With PET-MAD-S 1.6 (machine-learned potential), we obtain for ZnSiN2 in P21/c a shear modulus (Hill average) of 92.28 GPa, a Young's modulus (Hill average) of 236.9 GPa, a highest zone-centre vibration of the computed cell of 914.6 cm⁻¹, a Poisson's ratio (Hill average) of 0.284, a longitudinal speed of sound in a polycrystal of 8.095 km/s and a transverse speed of sound in a polycrystal of 4.449 km/s. Calculations on hexagonal BiGaCu2 in P-6m2 with SevenNet-l3i5 (machine-learned potential) yield a shear modulus (Hill average) of 11.14 GPa, a Young's modulus (Hill average) of 31.87 GPa, an elastic constant C11 of 85.15 GPa, an elastic constant C12 of 77.70 GPa, an elastic constant C13 of 63.83 GPa and an elastic constant C33 of 110.5 GPa.